formula, space group, theory, 3d-projected local density of states at the Fermi level per eV per scandium atom, 3d-projected local density of states at the Fermi level per eV per titanium atom
tetragonal TiSc₈, I4/mmm, r2SCAN, 0.89, 0.67